Computed values

a-SiO₂ surface at a coverage of 4.1 OH/nm², band of the C-C stretch of CH3 bonded to C (mixed with the N-C stretch of CH2 bonded to C and N; the lower in wavenumber of 2 such; one mode per cell) at the reacting site before the step O-H* + (O)2Hf(NEtMe)2* → (O)3Hf(NEtMe)* + HNEtMe (earlier: Hf(NEtMe)4 binds at O-H and loses NEtMe as HNEtMe, then the grafted group loses NEtMe as HNEtMe to another O-H), A_cell = 1.5 nm²; r2SCAN+rVV10 (remark: not checked against measurements; one small patch, and a learned potential made the glass); infrared band strength per cell for out-of-plane polarisation: 0.6 km/mol
hydroxylated alpha-Al₂O₃ (0001) carrying 15.3 × 10¹⁴ bridging OH/cm², band of the Al-O stretch of OH bonded to two Al (mixed with the antisymmetric Si-C stretch of CH3 bonded to Si; 2 modes per cell) at the reacting site before the step O-H* + O-SiMe2(NMe2)* → (O)2SiMe2* + HNMe2 (earlier: SiMe2(NMe2)2 binds at O-H and loses NMe2 as HNMe2), A_cell = 1.4 nm²; PBEsol (remark: not checked against measurements); infrared band strength per cell for out-of-plane polarisation: 29 km/mol
clean Ru(0001) surface, band of the skeletal bend at Ru bonded to C and 9 Ru (mixed with the skeletal bend at CH2 bonded to C and three Ru; antisymmetric Ru-C stretch of CH2 bonded to C and three Ru; one mode per cell) at the reacting site after the step ZnEt2 → ZnEt* + Et*, A_cell = 1.0 nm²; rev-vdW-DF2 (remark: not checked against measurements; the product may have lower forms); infrared band strength per cell for out-of-plane polarisation: 0.0 km/mol
otherwise H-covered Si(110), band of the antisymmetric Ge-H stretch of GeH3 bonded to Ge (one mode per cell) at the reacting site after the step Ge2H6(g) → GeH3* + GeH3* (at two bonded surface atoms (bare Si and bare Ge)), 1.3 nm² cell; PBEsol (remark: not checked against measurements; the product may have lower forms); infrared band strength per cell for out-of-plane polarisation: 1.5 km/mol
(0001) face of beta-Si₃N₄ carrying 6.0 NH₂ sites and 6.0 NH sites per nm², band of the antisymmetric N-H stretch of weakly hydrogen-bonded NH2 bonded to Si (2 modes per cell) at the reacting site after the step N-H* + Mo(NtBu)2(NMe2)2 → N-Mo(NtBu)2(NMe2)* + HNMe2, A_cell = 1.5 nm²; r2SCAN+rVV10 (remark: not checked against measurements; the product may have lower forms); infrared band strength per cell for out-of-plane polarisation: 19 km/mol
a-InGaZnO₄ surface at a coverage of 6.9 OH/nm², band of the rock of CH3 bonded to Si (the highest in wavenumber of 3 such; 3 modes per cell) at the reacting site after the step O-H* + SiMe3(NMe2) → O-SiMe3* + HNMe2, A_cell = 1.2 nm²; PBEsol (remark: not checked against measurements; one small patch, and a learned potential made the glass; the product may have lower forms; rough, from few k-points); IR intensity per cell summed over both in-plane directions: 250 km/mol